Computed values

Task: estimate the r²SCAN result for a (100)-oriented surface of cubic spinel In₂ZnO₄.
Answer: surface energy 1.10 J/m²

Q: What does r²SCAN give for a (110)-oriented surface of BeAs₂ [I4₁22] (remark: may be polar)?
A: The surface energy is 0.76 J/m².

Task: estimate the r²SCAN result for a (110)-oriented surface of Nb₈SrO₁₄ [Pbam] (remark: may be polar).
Answer: surface energy 1.38 J/m²

Q: What does r²SCAN give for a (011̄1)-oriented surface of Ga₂AgNaO₄ [P3̄m1]?
A: The surface energy is 0.93 J/m².